Ba₂GeBr₆ (space group P31m, no. 157) / r²SCAN+rVV10 / lowest optical vibration at Γ 53 cm⁻¹ / highest vibration at Γ, with the longitudinal shift 222 cm⁻¹ / mean frequency of the polar vibrations 82 cm⁻¹
KF (space group Pm-3m) / r²SCAN+rVV10 / lowest optical vibration at Γ 178 cm⁻¹ / highest vibration at Γ, with the longitudinal shift 333 cm⁻¹
Ca₂CdSb₂ (space group Cmc2₁, no. 36) / r²SCAN+rVV10 / lowest optical vibration at Γ 49 cm⁻¹ / highest vibration at Γ, with the longitudinal shift 236 cm⁻¹
SnS2O6F2 (space group P21/c) / r²SCAN+rVV10 / lowest optical vibration at Γ 26 cm⁻¹ / highest vibration at Γ, with the longitudinal shift 1357 cm⁻¹ / least principal static permittivity 6.44
Ba₄OI₃Cl₃ (space group P6₃mc, no. 186) / r²SCAN+rVV10 / lowest optical vibration at Γ 31 cm⁻¹ / highest vibration at Γ, with the longitudinal shift 344 cm⁻¹ / mean frequency of the polar vibrations 97 cm⁻¹
mercuric tellurite (HgTeO₃) (space group P2₁, no. 4) / r²SCAN+rVV10 / lowest optical vibration at Γ 30 cm⁻¹ / highest vibration at Γ, with the longitudinal shift 782 cm⁻¹ / least principal static permittivity 14.53
ScSCl (space group Pmmn) / r²SCAN+D4 / lowest optical vibration at Γ 104 cm⁻¹ / highest vibration at Γ, with the longitudinal shift 429 cm⁻¹
HfTiH₃ (space group Cmme, no. 67) / DFT (PBEsol) / lowest optical vibration at Γ 117 cm⁻¹ / highest vibration at Γ, without the longitudinal shift 1417 cm⁻¹ / frequency of H in step with its own copies 1265 cm⁻¹
BaAu₂P₄ (space group Fddd, no. 70) / r²SCAN+rVV10 / lowest optical vibration at Γ 23 cm⁻¹ / highest vibration at Γ, with the longitudinal shift 456 cm⁻¹
CdZnSi2As4 (space group I-4) / r²SCAN+rVV10 / lowest optical vibration at Γ 61 cm⁻¹ / highest vibration at Γ, with the longitudinal shift 406 cm⁻¹
SrCaICl₃ (space group P2₁, no. 4) / r²SCAN+rVV10 / lowest optical vibration at Γ 33 cm⁻¹ / highest vibration at Γ, with the longitudinal shift 281 cm⁻¹ / mean frequency of the polar vibrations 57 cm⁻¹
CuAuH₂S₂ (space group P2/c, no. 13) / r²SCAN+D4 / lowest optical vibration at Γ 23 cm⁻¹ / highest vibration at Γ, with the longitudinal shift 2497 cm⁻¹